First-principles data

Al1 Ga1 In1 N3 (No. 156), -0.8% biaxial strain in the (0001) plane / PBEsol / aggregate shear-wave velocity VS 3.781 km s⁻¹ / Debye temperature derived from elastic moduli 546.0 K
F8 Hg3 Pb1 (No. 221) / LDA / aggregate shear-wave velocity VS 1.565 km s⁻¹ / Debye temperature derived from elastic moduli 218.2 K
Ag2 Al1 Ga1 Te4 (No. 82) / PET-OMAD-S (machine-learned potential) / aggregate shear-wave velocity VS 1.713 km s⁻¹ / Debye temperature derived from elastic moduli 184.2 K
Al1 As1 B1 N1 (No. 160), -2% uniaxial strain along [0001] / PBEsol / aggregate shear-wave velocity VS 4.919 km s⁻¹ / Debye temperature derived from elastic moduli 705.6 K